Computed values

1. monoclinic HfO2 [P21/c], interstitial B, charge -1, atom: Hf with 7 O at 2.12 to 2.27 Å and 1 B at 2.31 Å, 2.3 Å from the defect: r2SCAN ΔSCF (remark: such values missed their lab check, which had only other elements; the frozen core may make Hf's shifts 10 to 20% too large; less sure, as charge may have moved towards the hole) core-level Hf 4f binding-energy shift (relative to the perfect crystal) -1.17 eV, final-state (screening) part of the Hf 4f shift (relative to the perfect crystal) -0.47 eV
2. Al(dmap)(CH3)2 adsorbed on Cu(111), dmap: 1-dimethylamino-2-propoxide: detailed balance with unit sticking on r2SCAN+rVV10//rev-vdW-DF2 (remark: the same calculation in rev-vdW-DF2 missed its lab check on binding energies) log10 of the desorption rate constant in s⁻¹ (200 °C) 5.2, log10 of the desorption rate constant in s⁻¹ (300 °C) 7.3, log10 of the desorption rate constant in s⁻¹ (400 °C) 8.8
3. CoHCl(ads) → CoCl(ads) + H(ads) on CoAl(110) with mixed Al/Co termination: r2SCAN+rVV10//rev-vdW-DF2 (remark: this method puts whole depositions too far uphill; the energy of spin polarization is rev-vdW-DF2's; the program warned about an electronic state; the slab's lower magnetic state isn't used) reaction energy (each species adsorbed separately) -0.37 eV
4. gaseous RhMe(CO)2, name: dicarbonyl(methyl)rhodium: ωB97M-V without VV10//ωB97X-D3(BJ) (remark: not checked against measurements) mean static electronic polarizability 11.9 Å³
5. gas-phase EI fragmentation pathway SnCl3(OCH2CF3) + e⁻ → SnCl2(OCH2CF3) + Cl⁺ + 2e⁻: r2SCAN-D4//ωB97X-D3(BJ) (remark: not checked against measurements) thermochemical threshold energy at 0 K 16.46 eV
6. unimolecular gas-phase decomposition of AlCl3(PH3) to AlCl3 + PH3: PBE0-D3(BJ)//ωB97X-D3(BJ) (remark: not checked against measurements) bond dissociation energy at 0 K 0.87 eV
7. regular-density glassy SiO2 (structure created by bond switching), one triplet O2 molecule: rev-vdW-DF2 on r2SCAN+rVV10 geometries (remark: not checked against measurements; the glass is a bond-switching model; the search can miss sites where the gas takes an electron or reacts; in some cells a structure isn't fully relaxed) solution energy at the lowest site (from the free gas, negative if bound, median over 5 cells) -0.24 eV
8. otherwise H-terminated Si(110), band of the Si-Cl stretch of Cl bonded to Si (one mode per cell) at the reacting site before the step SiH2Cl* → SiH* + HCl(g) (at two bonded surface atoms (Si-SiH2Cl and Si-H)), in-plane cell area of 1.3 nm²: rev-vdW-DF2 harmonic wavenumber 509 cm-1
9. glassy InGaZnO4, Ga atom (bonded to 5 O; 3.99 Å from the defect) at an O vacancy holding one H (charge -1; as H on metal; the missing O was bonded to 1 In, 1 Ga and 1 Zn; nearest metals In at 1.8 Å, Zn at 1.9 Å, Ga at 2.1 Å, In at 2.7 Å and In at 3.5 Å): HSE06 on r2SCAN geometries (remark: such values missed their lab check; a learned potential made the glass; it may ionize in a larger cell; metals trap two of the electrons, and in HSE06 such forms are almost never as stable as charge +1) quadrupole coupling C_Q of ⁷¹Ga -26.8 MHz
10. amorphous WO3 with 4.1 OH/nm² (model of the native oxide on W), H2 adsorbed on a full inhibitor layer of (dimethylamino)trimethylsilane (bound by SiMe3(NMe2) + H* → SiC3H9* + C2H7N; 2.7 per nm²), A = 1.46 nm² per cell: optB88-vdW//r2SCAN+rVV10 (remark: r2SCAN+rVV10 missed its lab check on layers' densities and losses; one patch of a glass that a learned potential made) molecular adsorption energy (negative if bound) -0.11 eV
11. wurtzite-type Al0.67Sc0.33N doped with titanium on 4.17% of the cation sites and carbon on 4.17% of the anion sites, fully relaxed Al30Sc16Ti2C2N46 supercell, one special quasi-random structure: LDA (remark: the same calculation in r2SCAN+rVV10 missed its lab check) optical permittivity perpendicular to c 5.71, optical permittivity along c 6.06
12. Mo(NO) adsorbed on Mo(110): rev-vdW-DF2 (remark: a ligand is bound by another atom than usual; some starts fell apart, so it may be short-lived) net Bader charge on the adsorbate -1.12 e, work function change on adsorption (one adsorbate per 1.12 nm²) -0.19 eV, highest harmonic wavenumber of the adsorbate 733 cm-1
13. HfSiO4 [I41/amd], Si on Hf's site, charge +2, spin 1, about C1 symmetry, nucleus: O with 1 Si at 1.67 Å and 1 Hf at 2.15 Å, 2.85 Å from the atom with the most spin: HSE06 (remark: a lower, rearranged state exists) principal ¹⁷O hyperfine value (smallest in size) 32.3 MHz, principal ¹⁷O hyperfine value (middle in size) 34.1 MHz, principal ¹⁷O hyperfine value (largest in size) -140 MHz, core-polarization part of the isotropic ¹⁷O hyperfine coupling 48.9 MHz
14. an isolated pair of neutral C and Hg atoms, lowest electronic state found, the interaction energy over the bare nuclei's repulsion: scalar-relativistic r2SCAN (remark: not checked against measurements) screening function (1.1 Å apart) 0.00536, screening function (1.2 Å apart) 0.00359, screening function (1.3 Å apart) 0.00233, screening function (1.4 Å apart) 0.00144, screening function (1.5 Å apart) 0.000818, screening function (1.6 Å apart) 0.000390
15. intermetallic ScAl [Pm-3m], vacancy on the Sc sublattice (VSc): RPBE + transition-state theory with r2SCAN vibrations (remark: the same calculation in r2SCAN missed its lab check on diffusion in compounds) log10 of the defect's own diffusion coefficient in cm²/s at 300 °C -12.4
16. bare W(110) slab, reaction HfCp(NMe2)3 → C11H22HfN3* + H* (by C-H scission; HfCp(NMe2)3 = (cyclopentadienyl)tris(dimethylamido)hafnium) at a full inhibitor layer of N,N-dimethylaniline (bound by PhNMe2 → C8H10N* + ½ H2; 2.0 per nm²), less one molecule per cell,, A = 1.48 nm² per cell: r2SCAN+rVV10 (remark: not checked against measurements) transition-state energy (relative to the separated reactants) -1.53 eV, activation barrier (from the adsorbed state) 0.62 eV, shift of the transition-state energy by the inhibitor (inhibited less uninhibited surface, each at its best site) 1.68 eV, reaction energy (from the separated reactants to the adsorbed products) -2.73 eV
17. CO2 adsorption complex on clean Ru(0001), molecular adsorbate, areal density 0.99 nm⁻²: r2SCAN+rVV10 shortest bond from adsorbate C to surface Ru 2.08 Å, shortest bond from adsorbate O to surface Ru 2.12 Å, largest change in C-O bond length on adsorption 0.128 Å
18. three-step thermal ALD of Al3Ti with TiCl4, AlCl3 and H2 pulses, in that order, on Al-terminated Al3Ti(110), doses: 10 Pa for 2 s then 100 Pa for 10 s then 100 Pa for 10 s, with 5 s purges: a mean-field microkinetic model on optB88-vdW//rev-vdW-DF2 (worse than guessing on published processes) (remark: this model missed its lab check; saturation is unsure, as dense layers rebuild the surface; etching; that may be false, as this functional puts deposition too far uphill; the amount may depend on the film's assumed reach; the outcome rests on a by-product's vapour pressure, which is very unsure) net Al growth per cycle (300 °C) -11 atoms/nm², net Ti growth per cycle (300 °C) -3.8 atoms/nm²
19. isolated neutral C–Ne atom pair, lowest-energy electronic solution found, head-on encounter, energy as E_CM: scalar-relativistic LDA (remark: not checked against measurements) distance of closest approach (at 1000 eV) 0.2433 Å, distance of closest approach (at 3000 eV) 0.133 Å
20. Ni [Fm-3m], solute Au on the (111) surface, unreconstructed, with the A step (close-packed, with a square microfacet), on the vicinal (557) surface with terraces 12.0 Å wide, one Au per 7.3 Å of step, with Au in place of a top-layer Ni atom at the step's foot: PBEsol magnetic moment of Au 0.0 μB
21. a-Si3N4 surface bearing 4.3 NH2 groups and 4.3 NH groups per nm², (benzene)(1,3-cyclohexadiene)ruthenium adsorbed, A = 1.16 nm² per cell: ωB97M-V//r2SCAN+rVV10 (remark: not checked against measurements; one patch of a glass that a learned potential made; the slab has a lower form) molecular adsorption energy (negative if bound) -1.05 eV
22. NiSi(111) slab with one O atom substituted at the Si site 0.3 Å below its Ni/Si-terminated surface, lattice constants ordered b < a < c, oxygen displaced from the site upon relaxation: r2SCAN+rVV10 on rescaled rev-vdW-DF2 geometries (remark: the same calculation in rev-vdW-DF2 missed its lab check on pure metals) substitution energy (O taken from gaseous H2O minus H2, Si returned to solid Si) 0.31 eV
23. monoclinic ZrO2 [P21/c], Ge on Zr's site next to interstitial O, charge 0, on the O site with 4 Zr at 2.15 to 2.27 Å, atom: O with 1 O at 1.44 Å, 1 Ge at 1.91 Å and 2 Zr at 2.26 to 2.66 Å, part of the defect: r2SCAN ΔSCF (remark: such values missed their lab check) core-level O 1s binding-energy shift (relative to the mean over O's sites in the perfect crystal) 2.84 eV, initial-state part of the O 1s shift (relative to the mean over O's sites in the perfect crystal) 2.80 eV, final-state (screening) part of the O 1s shift (relative to the mean over O's sites in the perfect crystal) 0.04 eV
24. cation–anion codoped Pca2₁ ZrO2 (La on 6.25% of cation sites, F on 3.12% of anion sites), fully relaxed Zr30La2O62F2 supercell, one special quasi-random structure: LDA (remark: not checked against measurements) lattice constant a 5.245 Å, lattice constant b 5.059 Å, lattice constant c 5.079 Å
25. In ad-cluster of 2 atoms on a freestanding MoS2 sheet one layer thick, lacking one in 16 of its top S atoms, most favorable lying-down configuration: r2SCAN+rVV10 (remark: the flat form isn't level) shortest In-In distance within the cluster 3.08 Å, shortest distance to a surface S atom 2.94 Å, net Bader charge on the cluster 0.89 e, net Hirshfeld spin moment on the cluster 0.2 μB, adhesion energy against the free cluster frozen in this shape (positive if bound) 3.53 eV
26. amorphous Ga-Zn oxide (Ga:Zn = 2:1), O atom (bonded to 3 Ga; 2.64 Å from the defect) at an O vacancy holding one H (charge +1; as H on metal; the missing O was bonded to 3 Ga; nearest metals Ga at 1.8 Å, Ga at 2.0 Å, Ga at 2.3 Å, Ga at 3.3 Å and Zn at 3.4 Å): r2SCAN (remark: not checked against measurements; a learned potential made the glass; without the cell's charged background, about 0.2 eV higher per unit of positive charge; with the core hole its sign may differ) initial-state O 1s binding-energy shift (relative to its element's mean in the defect-free film) 0.35 eV, initial-state O 1s binding-energy shift (relative to the same atom without the defect) 0.38 eV
27. intermetallic Nb5Ga13 [Cmmm], after r2SCAN structural relaxation, unit cell with c < a < b: HSE06 ballistic conductance per area (across the (111) plane) 0.289 ×10¹⁵ S/m²
28. iridium silicide IrSi [Pnma], freestanding [100]-oriented nanowire, 0.62 nm in diameter,, 12 atoms per unit cell, composition Ir6Si6: RPBE on rescaled r2SCAN geometries (remark: not checked against measurements) excess energy over the bulk crystal (0 K) 1.091 eV/atom, excess energy per nominal surface area (0 K) 1.89 J/m²
29. HfZrO4 [Pc], interstitial N, polar orthorhombic phase, Hf and Zr in alternate (001) planes, charge -3, on the O site with 2 Zr at 2.04 to 2.16 Å and 1 Hf at 2.13 Å, atom: Hf with 6 O at 2.04 to 2.37 Å and 1 N at 2.07 Å, 2.1 Å from the defect: r2SCAN (remark: metastable, as the same atoms form a lower defect) Bader charge of Hf (ground state) 2.59 e, change in the Bader charge of Hf (from the perfect crystal) -0.07 e
30. amorphous In-Ga-Zn oxide (In:Ga:Zn = 2:1:2), In atom (neighbours O at 2.05, 2.07, 2.16 and 2.23 Å; nearest metal Zn at 2.98 Å; 2.13 Å from the defect) with the most spin in its sphere at an O vacancy (charge +1; the missing O was bonded to 1 In, 1 Ga and 1 Zn; nearest metals In at 2.1 Å, Zn at 2.2 Å, Ga at 2.5 Å, Zn at 3.4 Å and Zn at 3.5 Å): r2SCAN (remark: a learned potential made the glass; it may ionize in a larger cell; this form is never the stable one in HSE06) net s spin on the atom (in its PAW sphere) 0.095 electrons, net p spin on the atom (in its PAW sphere) 0.075 electrons, net d spin on the atom (in its PAW sphere) 0.005 electrons
31. hafnium copper germanide Hf2CuGe4 [Cmcm], after r2SCAN structural relaxation, unit cell with c < a < b: HSE06 + Boltzmann transport with a constant relaxation time (remark: the same calculation in r2SCAN missed its lab check on Hall coefficients for a constant mean free path; a component's sign depends on the scattering that is assumed; so anisotropic that a polycrystal's value can lie far from the mean) ordinary weak-field Hall coefficient at 295 K (negative if electron-like) (field along a) 9.43 ×10⁻¹⁰ m³/C, ordinary weak-field Hall coefficient at 295 K (negative if electron-like) (field along b) -0.150 ×10⁻¹⁰ m³/C, ordinary weak-field Hall coefficient at 295 K (negative if electron-like) (field along c) 7.32 ×10⁻¹⁰ m³/C, ordinary weak-field Hall coefficient at 295 K (negative if electron-like) (averaged over directions) 5.54 ×10⁻¹⁰ m³/C
32. isolated neutral S–Sb atom pair, lowest-energy state found, separate α and β spatial orbitals: scalar-relativistic Hartree-Fock (remark: unlike r2SCAN's) net number of unpaired spins (0.4 Å apart) 3